Simulation summary

crystal, symmetry, system, functional, remark, result
zinc-blende silicon carbide, -, magnesium at the silicon position, HSE06, -, transition level above valence band (+1/0) 0.44 eV; transition level below conduction band (+1/0) 1.79 eV; transition level above valence band (0/-1) 0.88 eV; transition level below conduction band (0/-1) 1.35 eV; transition level above valence band (-1/-2) 1.28 eV; transition level below conduction band (-1/-2) 0.95 eV
ordered Hf₀.₅Zr₀.₅O₂, "Pc, No. 7", "defect pair of gallium at the hafnium position and yttrium at the hafnium position, long-range-ordered alloy", PBE0, some electrons of Ga_Hf–Y_Hf(-4) may be the host's own; the host may rearrange around Ga_Hf–Y_Hf(-4), transition level above valence band (-2/-4) 5.87 eV
ordered Hg₀.₅Cd₀.₅S, "Pmn2₁, No. 31", lithium at the mercury position, HSE06, -, transition level above valence band (+1/-1) 0.36 eV; transition level below conduction band (+1/-1) 0.88 eV
vanadium pentoxide, "Cc, No. 9", "fluorine at the oxygen position, position 4a, x/a = 0.39, y/b = 0.24, z/c = 0.61", r2SCAN with HSE06 band edges, further charges may be stable, transition level above valence band (+1/0) 2.62 eV; transition level below conduction band (+1/0) 0.35 eV
CuAlGeS₄, "I4̄, No. 82", silicon at the aluminum position, HSE06, further charges may be stable, transition level above valence band (+1/-1) 2.30 eV; transition level below conduction band (+1/-1) 0.67 eV; transition level above valence band (-1/-2) 2.89 eV; transition level below conduction band (-1/-2) 0.09 eV; transition level above valence band (-2/-3) 2.89 eV; transition level below conduction band (-2/-3) 0.08 eV
cubic indium oxide, -, defect pair of magnesium at the indium position and zinc at the indium position, PBE0, the host may rearrange around Mg_In–Zn_In(+1), transition level above valence band (+1/0) 0.98 eV
AgZn₂GaO₄, "I4̄2m, No. 121", nickel at the zinc position, DD-RSH-CAM, further charges may be stable, transition level above valence band (+1/0) 0.61 eV; transition level below conduction band (+1/0) 2.11 eV
quartz-type boron arsenate, "P3₁21, No. 152", beryllium at the boron position, HSE06, further charges may be stable, transition level above valence band (0/-1) 1.27 eV; transition level below conduction band (0/-1) 5.30 eV
olivine magnesium orthogermanate, -, antimony at the germanium position, DD-RSH-CAM, -, transition level above valence band (+1/0) 5.35 eV; transition level below conduction band (+1/0) 2.27 eV; transition level above valence band (0/-1) 6.11 eV; transition level below conduction band (0/-1) 1.51 eV
Rb₂Mg₅As₄, "Cmcm, No. 63", "carbon at the arsenic position, on the 8g position, fractional coordinates 0.16, 0.75, 0.25", r2SCAN+rVV10 with HSE06 band edges, further charges may be stable, transition level above valence band (0/-1) 0.69 eV; transition level below conduction band (0/-1) 1.41 eV
CaZr₂TeO₈, "Cmmm, No. 65", tellurium-on-zirconium antisite, r2SCAN with HSE06 band edges, further charges may be stable, transition level above valence band (+2/0) 2.14 eV; transition level below conduction band (+2/0) 1.79 eV
CuGa₂AsSe₂, "I4̄m2, No. 119", magnesium at the gallium position, HSE06, -, transition level above valence band (0/-1) 0.05 eV; transition level below conduction band (0/-1) 0.83 eV
ordered ZnSe₀.₈S₀.₂, "R3m, No. 160", sulfur vacancy defect, DD-RSH-CAM, further charges may be stable, transition level above valence band (+2/0) 1.70 eV; transition level below conduction band (+2/0) 1.38 eV; transition level above valence band (0/-2) 2.89 eV; transition level below conduction band (0/-2) 0.19 eV
LiAlTe2, I-42d, N on Te's site, r2SCAN+rVV10 with HSE06 band edges, further charges may be stable, transition level above valence band (0/-1) 0.58 eV; transition level below conduction band (0/-1) 2.50 eV
Ba₄Nb₂O₉, "P6₃/m, No. 176", molybdenum at the niobium position, r2SCAN with HSE06 band edges, "further charges may be stable; Its formation energy is below zero at every Fermi level, so either the crystal takes up this defect in bulk, or a competing phase that would limit it isn't listed", transition level above valence band (+1/0) 3.47 eV; transition level below conduction band (+1/0) 1.68 eV; transition level above valence band (0/-1) 4.08 eV; transition level below conduction band (0/-1) 1.08 eV
CuGaTeS, "Cc, No. 9", nitrogen at the sulfur position, DD-RSH-CAM, -, transition level above valence band (0/-1) 0.59 eV; transition level below conduction band (0/-1) 1.41 eV
TaOI2, C2/m, Cl on O's site, DD-RSH-CAM, -, transition level above valence band (+1/0) 1.64 eV; transition level below conduction band (+1/0) 0.47 eV; transition level above valence band (0/-1) 1.99 eV; transition level below conduction band (0/-1) 0.13 eV
BiSb3Se6, P21/m, Se on Bi's site, r2SCAN+rVV10 with HSE06 band edges, further charges may be stable, transition level above valence band (+1/-1) 0.02 eV; transition level below conduction band (+1/-1) 0.80 eV
c-Zr3N4, I-43d, Zr vacancy, HSE06, -, transition level above valence band (+2/-4) 0.49 eV; transition level below conduction band (+2/-4) 1.07 eV
Ca₂Zr₃O₈, "C2/m, No. 12", oxygen self-interstitial, r2SCAN with HSE06 band edges, -, transition level above valence band (+2/+1) 1.05 eV; transition level below conduction band (+2/+1) 4.34 eV; transition level above valence band (+1/0) 1.13 eV; transition level below conduction band (+1/0) 4.27 eV; transition level above valence band (0/-1) 2.82 eV; transition level below conduction band (0/-1) 2.58 eV
La₃ZnGaSe₇, "P6₃, No. 173", gallium-on-zinc antisite, r2SCAN+rVV10 with HSE06 band edges, -, transition level above valence band (+1/0) 1.05 eV; transition level below conduction band (+1/0) 1.40 eV; transition level above valence band (0/-1) 1.31 eV; transition level below conduction band (0/-1) 1.14 eV
hexagonal La2O3, P-3m1, N on O's site next to a vacancy of La, r²SCAN, -, transition level above valence band (+2/+1) 1.60 eV; transition level above valence band (-3/-4) 2.30 eV
zinc-blende Si₀.₅Ge₀.₅, "F4̄3m, No. 216", "defect pair of carbon at the silicon position and a hydrogen interstitial defect, long-range-ordered alloy", HSE06, C_Si–H_i(-1) can rearrange into a lower defect; C_Si–H_i can rearrange into a lower defect, transition level above valence band (0/-1) 0.85 eV; transition level below conduction band (0/-1) 0.24 eV
Y4Si2O7S3, I41/amd, "N on O's site, site 8e at 0 0.25 0.15", HSE06, -, transition level above valence band (+1/-1) 0.99 eV; transition level below conduction band (+1/-1) 2.54 eV
ordered Cd₀.₇₅Zn₀.₂₅Te, "P4̄3m, No. 215", zinc vacancy defect, HSE06, further charges may be stable, transition level above valence band (+2/0) 0.25 eV; transition level below conduction band (+2/0) 1.46 eV; transition level above valence band (0/-2) 0.45 eV; transition level below conduction band (0/-2) 1.26 eV
B3 magnesium telluride, -, copper at the magnesium position, HSE06, -, transition level above valence band (0/-1) 0.91 eV; transition level below conduction band (0/-1) 2.42 eV
BaPdTeO₆, "P312, No. 149", barium vacancy defect, HSE06, -, transition level above valence band (-1/-2) 0.76 eV; transition level below conduction band (-1/-2) 2.56 eV
hafnium silicate, "I4₁/amd, No. 141", oxygen vacancy defect, r2SCAN with HSE06 band edges, further charges may be stable, transition level above valence band (+2/+1) 2.82 eV; transition level below conduction band (+2/+1) 4.42 eV; transition level above valence band (+1/0) 3.07 eV; transition level below conduction band (+1/0) 4.18 eV
titanium dioxide(B), "C2/m, No. 12", "aluminum at the titanium position, atomic position 4i: 0.19, 0, 0.78", HSE06, -, transition level above valence band (0/-1) 1.19 eV; transition level below conduction band (0/-1) 3.19 eV
theta-Al2O3, C2/m, Hf on Al's site next to a vacancy of Al, r²SCAN, -, transition level above valence band (+1/0) 0.19 eV; transition level above valence band (0/-1) 0.76 eV; transition level above valence band (-1/-2) 1.11 eV
chalcopyrite In₀.₅Ga₀.₅As, -, arsenic vacancy defect, HSE06, -, transition level above valence band (+1/0) 0.86 eV; transition level below conduction band (+1/0) 0.00 eV
Ag₂CdGeTe₃Se, "Cm, No. 8", chromium at the germanium position, r2SCAN+rVV10 with HSE06 band edges, further charges may be stable, transition level above valence band (0/-1) 0.58 eV; transition level below conduction band (0/-1) 0.06 eV